Relaxed structures from a DFT study of SiH3(NMe2) adsorbed on bare β-Si3N4(10-10)

They can include metastable forms and reference structures, such as a clean host or a free molecule. Learned potentials proposed many of the starting structures, and made any amorphous part.

A slab (C2H21N49Si37), relaxed in r2SCAN+rVV10 with the first 48 atoms held:
109
Lattice="11.5584 0 0 -1.5723 11.451 0 0 0 27" pbc="T T F"
H 10.957 0.417 5
H 8.768 2.325 5
H 6.58 4.234 5
H 4.391 6.143 5
H 2.203 8.051 5
H 0.014 9.96 5
H 4.838 0.961 6.159
H 2.649 2.869 6.159
H 0.461 4.778 6.159
H 9.831 6.686 6.159
H 7.642 8.595 6.159
H 5.454 10.504 6.159
Si 10.872 0.317 6.477
Si 8.683 2.225 6.477
Si 6.495 4.134 6.477
Si 4.306 6.042 6.477
Si 2.118 7.951 6.477
Si -0.071 9.859 6.477
N 5.232 0.477 6.955
N 9.247 0.663 6.975
N 3.044 2.386 6.955
N 7.058 2.571 6.975
N 0.855 4.294 6.955
N 4.87 4.48 6.975
N 10.225 6.203 6.955
N 2.681 6.388 6.975
N 8.037 8.111 6.955
N 0.493 8.297 6.975
N 5.848 10.02 6.955
N 9.863 10.205 6.975
N 0.355 1.511 7.179
N 9.725 3.42 7.179
N 7.536 5.328 7.179
N 5.348 7.237 7.179
N 3.159 9.145 7.179
N 0.971 11.054 7.179
Si 1.998 1.187 7.629
Si -0.191 3.095 7.629
Si 9.18 5.003 7.629
Si 6.991 6.912 7.629
Si 4.803 8.82 7.629
Si 2.614 10.729 7.629
Si 6.138 1.516 7.997
Si 3.95 3.425 7.997
Si 1.761 5.333 7.997
Si -0.427 7.242 7.997
Si 8.943 9.15 7.997
Si 6.754 11.059 7.997
N 7.28 0.61 8.904
N 5.071 2.525 8.905
N 2.894 4.42 8.903
N 0.683 6.329 8.903
N 10.073 8.232 8.901
N 7.868 10.148 8.905
N 2.799 10.913 9.341
N -0.036 3.244 9.364
N 7.143 7.063 9.364
N 1.972 1.133 9.47
N 9.159 4.958 9.474
N 4.773 8.767 9.471
Si 3.465 0.525 10.399
Si 1.206 2.534 10.401
Si 10.658 4.387 10.401
Si 8.389 6.364 10.402
Si 6.269 8.2 10.401
Si 3.971 10.166 10.399
Si 7.381 0.75 10.649
Si 5.211 2.64 10.65
Si 3.005 4.583 10.646
Si 0.839 6.496 10.645
Si 10.222 8.394 10.643
Si 8.03 10.277 10.649
Si 8.085 3.731 10.825
Si 3.7 7.575 10.793
Si -0.643 11.358 10.797
N 6.975 2.473 10.876
N 2.602 6.302 10.859
N 9.788 10.111 10.862
N 9.101 0.49 11.011
N 4.723 4.308 11.011
N 0.357 8.139 11.024
Si 10.17 1.696 11.272
Si 5.784 5.52 11.273
N 3.009 9.009 11.347
N 0.872 10.868 11.343
N 0.226 1.359 11.354
N 4.263 1.542 11.375
N 9.624 3.254 11.359
N 2.072 3.478 11.381
N 7.403 5.19 11.361
N -0.092 5.38 11.381
N 5.233 7.073 11.352
N 9.259 7.306 11.378
N 7.078 9.189 11.385
N 4.867 11.097 11.376
Si 1.371 9.288 11.686
H 2.309 7.262 13.537
N 1.315 9.146 13.549
H 2.808 11.37 13.485
H 0.535 7.164 13.593
H -0.809 9.192 13.594
H -0.018 10.772 13.864
C 1.409 7.706 13.96
H 3.934 9.221 14.111
C 0.028 9.704 14.074
Si 2.759 10.098 14.227
H 1.455 7.649 15.049
H -0.019 9.538 15.15
H 2.369 10.265 15.65

A slab (C2H21N49Si37), relaxed in r2SCAN+rVV10 with the first 48 atoms held:
109
Lattice="11.5584 0 0 -1.5723 11.451 0 0 0 27" pbc="T T F"
H 10.957 0.417 5
H 8.768 2.325 5
H 6.58 4.234 5
H 4.391 6.143 5
H 2.203 8.051 5
H 0.014 9.96 5
H 4.838 0.961 6.159
H 2.649 2.869 6.159
H 0.461 4.778 6.159
H 9.831 6.686 6.159
H 7.642 8.595 6.159
H 5.454 10.504 6.159
Si 10.872 0.317 6.477
Si 8.683 2.225 6.477
Si 6.495 4.134 6.477
Si 4.306 6.042 6.477
Si 2.118 7.951 6.477
Si -0.071 9.859 6.477
N 5.232 0.477 6.955
N 9.247 0.663 6.975
N 3.044 2.386 6.955
N 7.058 2.571 6.975
N 0.855 4.294 6.955
N 4.87 4.48 6.975
N 10.225 6.203 6.955
N 2.681 6.388 6.975
N 8.037 8.111 6.955
N 0.493 8.297 6.975
N 5.848 10.02 6.955
N 9.863 10.205 6.975
N 0.355 1.511 7.179
N 9.725 3.42 7.179
N 7.536 5.328 7.179
N 5.348 7.237 7.179
N 3.159 9.145 7.179
N 0.971 11.054 7.179
Si 1.998 1.187 7.629
Si -0.191 3.095 7.629
Si 9.18 5.003 7.629
Si 6.991 6.912 7.629
Si 4.803 8.82 7.629
Si 2.614 10.729 7.629
Si 6.138 1.516 7.997
Si 3.95 3.425 7.997
Si 1.761 5.333 7.997
Si -0.427 7.242 7.997
Si 8.943 9.15 7.997
Si 6.754 11.059 7.997
N 7.28 0.61 8.905
N 5.069 2.523 8.907
N 2.894 4.419 8.905
N 0.684 6.331 8.904
N 10.075 8.233 8.902
N 7.868 10.148 8.905
N 2.8 10.915 9.34
N -0.037 3.243 9.363
N 7.145 7.062 9.363
N 1.969 1.133 9.469
N 9.158 4.957 9.473
N 4.776 8.767 9.467
Si 3.464 0.524 10.398
Si 1.203 2.534 10.401
Si 10.654 4.383 10.398
Si 8.387 6.363 10.402
Si 6.268 8.199 10.398
Si 3.971 10.164 10.397
Si 3.002 4.58 10.649
Si 0.835 6.493 10.647
Si 10.221 8.393 10.646
Si 8.028 10.274 10.649
Si 7.378 0.747 10.65
Si 5.207 2.636 10.653
Si 8.08 3.728 10.826
Si 3.697 7.571 10.79
Si -0.646 11.358 10.786
N 6.971 2.469 10.879
N 2.598 6.298 10.866
N 9.786 10.11 10.861
N 9.098 0.486 11.013
N 4.719 4.305 11.014
N 0.355 8.134 11.04
Si 10.166 1.692 11.272
Si 5.782 5.516 11.273
N 5.231 7.07 11.345
N 3.006 9.004 11.333
N 0.867 10.866 11.332
N 0.223 1.357 11.351
N 4.258 1.539 11.38
N 9.62 3.25 11.356
N 2.068 3.476 11.384
N 7.401 5.188 11.359
N -0.096 5.375 11.377
N 9.258 7.303 11.38
N 7.077 9.185 11.385
N 4.863 11.094 11.377
Si 1.375 9.291 11.68
H 0.996 6.548 13.622
H -0.745 8.629 13.612
N 1.311 9.2 13.551
H 3.213 10.156 13.711
H -0.443 10.387 13.669
H 1.831 11.257 13.727
H 3.3 7.449 13.862
C -0.101 9.412 14.016
C 2.199 10.296 14.086
Si 1.873 7.58 14.207
H -0.128 9.393 15.106
H 2.182 10.267 15.177
H 1.694 7.729 15.669

A slab (C2H21N49Si37), relaxed in r2SCAN+rVV10 with the first 48 atoms held:
109
Lattice="11.5584 0 0 -1.5723 11.451 0 0 0 27" pbc="T T F"
H 10.957 0.417 5
H 8.768 2.325 5
H 6.58 4.234 5
H 4.391 6.143 5
H 2.203 8.051 5
H 0.014 9.96 5
H 4.838 0.961 6.159
H 2.649 2.869 6.159
H 0.461 4.778 6.159
H 9.831 6.686 6.159
H 7.642 8.595 6.159
H 5.454 10.504 6.159
Si 10.872 0.317 6.477
Si 8.683 2.225 6.477
Si 6.495 4.134 6.477
Si 4.306 6.042 6.477
Si 2.118 7.951 6.477
Si -0.071 9.859 6.477
N 5.232 0.477 6.955
N 9.247 0.663 6.975
N 3.044 2.386 6.955
N 7.058 2.571 6.975
N 0.855 4.294 6.955
N 4.87 4.48 6.975
N 10.225 6.203 6.955
N 2.681 6.388 6.975
N 8.037 8.111 6.955
N 0.493 8.297 6.975
N 5.848 10.02 6.955
N 9.863 10.205 6.975
N 0.355 1.511 7.179
N 9.725 3.42 7.179
N 7.536 5.328 7.179
N 5.348 7.237 7.179
N 3.159 9.145 7.179
N 0.971 11.054 7.179
Si 1.998 1.187 7.629
Si -0.191 3.095 7.629
Si 9.18 5.003 7.629
Si 6.991 6.912 7.629
Si 4.803 8.82 7.629
Si 2.614 10.729 7.629
Si 6.138 1.516 7.997
Si 3.95 3.425 7.997
Si 1.761 5.333 7.997
Si -0.427 7.242 7.997
Si 8.943 9.15 7.997
Si 6.754 11.059 7.997
N 7.252 0.606 8.907
N 5.092 2.519 8.905
N 2.881 4.431 8.907
N 0.706 6.327 8.903
N 10.053 8.239 8.905
N 7.887 10.142 8.902
N 2.184 1.372 9.339
N 9.333 5.155 9.363
N 4.953 8.97 9.363
N -0.219 3.043 9.467
N 6.969 6.865 9.473
N 2.586 10.675 9.469
Si 3.353 0.621 10.399
Si 1.276 2.435 10.395
Si 10.574 4.443 10.399
Si 8.467 6.294 10.401
Si 6.197 8.269 10.399
Si 4.079 10.107 10.401
Si 0.814 6.488 10.648
Si 10.207 8.402 10.649
Si 8.033 10.299 10.645
Si 7.412 0.731 10.651
Si 5.189 2.654 10.65
Si 3.019 4.544 10.653
Si 10.296 1.816 10.789
Si 5.892 5.636 10.826
Si 1.508 9.479 10.787
N 9.171 0.565 10.865
N 4.783 4.377 10.879
N 0.411 8.205 10.862
N 6.91 2.394 11.015
N 2.531 6.213 11.013
N 9.725 10.043 11.042
N 0.252 1.325 11.329
N 9.592 3.266 11.347
Si 7.978 3.601 11.273
Si 3.592 7.425 11.272
N 3.041 8.978 11.348
N 0.817 10.911 11.335
N 4.249 1.55 11.377
N 2.071 3.446 11.38
N 7.432 5.16 11.357
N -0.119 5.383 11.382
N 5.211 7.095 11.358
N 9.276 7.285 11.383
N 7.067 9.209 11.374
N 4.89 11.092 11.387
Si -0.814 11.201 11.68
H -1.159 9.016 13.621
H 8.086 10.444 13.629
N -0.891 11.132 13.552
H 2.643 0.493 13.717
H 1.353 1.702 13.703
H 0.537 9.57 13.68
H 10.224 1.402 13.856
C -0.478 9.769 14.023
C 1.639 0.72 14.08
Si 10.556 0.01 14.208
H -0.496 9.743 15.113
H 1.617 0.702 15.17
H 9.159 11.314 15.671

A slab (C2H21N49Si37), relaxed in r2SCAN+rVV10 with the first 48 atoms held:
109
Lattice="11.5584 0 0 -1.5723 11.451 0 0 0 27" pbc="T T F"
H 10.957 0.417 5
H 8.768 2.325 5
H 6.58 4.234 5
H 4.391 6.143 5
H 2.203 8.051 5
H 0.014 9.96 5
H 4.838 0.961 6.159
H 2.649 2.869 6.159
H 0.461 4.778 6.159
H 9.831 6.686 6.159
H 7.642 8.595 6.159
H 5.454 10.504 6.159
Si 10.872 0.317 6.477
Si 8.683 2.225 6.477
Si 6.495 4.134 6.477
Si 4.306 6.042 6.477
Si 2.118 7.951 6.477
Si -0.071 9.859 6.477
N 5.232 0.477 6.955
N 9.247 0.663 6.975
N 3.044 2.386 6.955
N 7.058 2.571 6.975
N 0.855 4.294 6.955
N 4.87 4.48 6.975
N 10.225 6.203 6.955
N 2.681 6.388 6.975
N 8.037 8.111 6.955
N 0.493 8.297 6.975
N 5.848 10.02 6.955
N 9.863 10.205 6.975
N 0.355 1.511 7.179
N 9.725 3.42 7.179
N 7.536 5.328 7.179
N 5.348 7.237 7.179
N 3.159 9.145 7.179
N 0.971 11.054 7.179
Si 1.998 1.187 7.629
Si -0.191 3.095 7.629
Si 9.18 5.003 7.629
Si 6.991 6.912 7.629
Si 4.803 8.82 7.629
Si 2.614 10.729 7.629
Si 6.138 1.516 7.997
Si 3.95 3.425 7.997
Si 1.761 5.333 7.997
Si -0.427 7.242 7.997
Si 8.943 9.15 7.997
Si 6.754 11.059 7.997
N 7.245 0.591 8.929
N 5.084 2.523 8.926
N 2.866 4.405 8.924
N 0.691 6.32 8.923
N 10.074 8.253 8.938
N 7.883 10.147 8.917
N 2.132 1.28 9.364
N 9.288 5.132 9.362
N 7.083 7.007 9.37
N 4.98 8.987 9.353
N 2.744 10.822 9.37
N -0.269 2.986 9.476
Si 3.394 0.523 10.341
Si 8.352 6.261 10.341
Si 6.074 8.082 10.331
Si 3.932 9.961 10.327
Si 1.26 2.416 10.395
Si 10.514 4.419 10.397
Si 7.393 0.73 10.639
Si 8.008 10.295 10.618
Si 5.112 2.588 10.68
Si 2.94 4.575 10.706
Si 0.853 6.396 10.704
Si 10.143 8.272 10.697
Si 10.25 1.8 10.774
N 9.129 0.522 10.886
N 6.848 2.331 11.04
N 4.668 4.246 11.06
N 2.533 6.214 11.058
N 0.292 8.061 11.07
N 9.655 9.96 11.089
Si 5.713 5.5 11.197
Si 1.41 9.251 11.212
N 0.206 1.274 11.325
N 9.527 3.224 11.334
Si 7.911 3.544 11.304
N 7.342 5.096 11.312
N 6.999 9.143 11.326
N 0.793 10.813 11.302
N 4.872 10.979 11.344
Si -0.817 11.178 11.254
N 4.249 1.414 11.39
N 2.033 3.402 11.385
N -0.181 5.333 11.382
N 5.175 7.035 11.375
N 9.089 7.252 11.398
N 3.009 8.93 11.374
H 7.482 8.603 12.044
Si 3.468 7.264 12.206
Si 4.733 10.927 13.093
H 3.341 11.15 13.524
H 5.243 9.62 13.566
N 7.322 0.711 13.739
H 5.789 2.139 13.823
H 7.435 2.822 13.79
H 9.378 1.179 13.859
H 7.42 10.899 13.889
C 8.661 0.432 14.226
C 6.811 1.988 14.175
H 8.704 0.446 15.323
H 6.828 2.086 15.268

A slab (C2H21N49Si37), relaxed in r2SCAN+rVV10 with the first 48 atoms held:
109
Lattice="11.5584 0 0 -1.5723 11.451 0 0 0 27" pbc="T T F"
H 10.957 0.417 5
H 8.768 2.325 5
H 6.58 4.234 5
H 4.391 6.143 5
H 2.203 8.051 5
H 0.014 9.96 5
H 4.838 0.961 6.159
H 2.649 2.869 6.159
H 0.461 4.778 6.159
H 9.831 6.686 6.159
H 7.642 8.595 6.159
H 5.454 10.504 6.159
Si 10.872 0.317 6.477
Si 8.683 2.225 6.477
Si 6.495 4.134 6.477
Si 4.306 6.042 6.477
Si 2.118 7.951 6.477
Si -0.071 9.859 6.477
N 5.232 0.477 6.955
N 9.247 0.663 6.975
N 3.044 2.386 6.955
N 7.058 2.571 6.975
N 0.855 4.294 6.955
N 4.87 4.48 6.975
N 10.225 6.203 6.955
N 2.681 6.388 6.975
N 8.037 8.111 6.955
N 0.493 8.297 6.975
N 5.848 10.02 6.955
N 9.863 10.205 6.975
N 0.355 1.511 7.179
N 9.725 3.42 7.179
N 7.536 5.328 7.179
N 5.348 7.237 7.179
N 3.159 9.145 7.179
N 0.971 11.054 7.179
Si 1.998 1.187 7.629
Si -0.191 3.095 7.629
Si 9.18 5.003 7.629
Si 6.991 6.912 7.629
Si 4.803 8.82 7.629
Si 2.614 10.729 7.629
Si 6.138 1.516 7.997
Si 3.95 3.425 7.997
Si 1.761 5.333 7.997
Si -0.427 7.242 7.997
Si 8.943 9.15 7.997
Si 6.754 11.059 7.997
N 7.245 0.576 8.919
N 5.071 2.525 8.901
N 2.903 4.435 8.919
N 0.691 6.332 8.919
N 10.068 8.228 8.906
N 7.877 10.152 8.902
N 2.796 10.9 9.348
N -0.025 3.243 9.352
N 7.11 7.043 9.372
N 4.898 8.914 9.394
N 1.98 1.13 9.469
N 9.129 4.923 9.481
Si 3.943 10.065 10.311
Si 3.439 0.501 10.419
Si 1.17 2.487 10.395
Si 10.647 4.334 10.402
Si 8.371 6.358 10.408
Si 6.229 8.22 10.357
Si 7.423 0.793 10.613
Si 5.206 2.632 10.637
Si 8.025 10.257 10.639
Si 2.972 4.523 10.672
Si 0.78 6.482 10.684
Si 10.23 8.38 10.662
Si 8.099 3.735 10.786
N 6.975 2.473 10.851
N 9.765 10.084 10.896
Si -0.666 11.323 10.867
N 9.085 0.469 10.986
N 4.706 4.288 11.024
N 2.525 6.213 11.01
N 0.362 8.137 11.036
Si 5.777 5.504 11.234
Si 3.587 7.453 11.154
N 5.207 7.064 11.345
N 4.859 11.075 11.345
N 0.188 1.332 11.36
N 4.332 1.479 11.365
N 9.606 3.215 11.35
N 2.072 3.387 11.385
N 7.388 5.173 11.354
N -0.144 5.345 11.385
N 9.232 7.307 11.373
N 3.024 8.999 11.388
N 7.026 9.2 11.372
N 0.865 10.85 11.354
Si 10.123 1.642 11.505
Si 1.334 9.273 11.851
Si 4.882 10.961 13.079
H 1.279 9.134 13.318
H 9.544 1.304 13.365
H 5.418 9.67 13.55
H 3.534 11.212 13.631
N 7.484 0.784 13.695
H 7.479 2.897 13.72
H 5.879 2.136 13.768
H 7.629 11.061 13.84
C 8.845 0.625 14.015
C 6.906 2.055 14.124
H 9.1 0.967 15.024
H 6.909 2.139 15.217
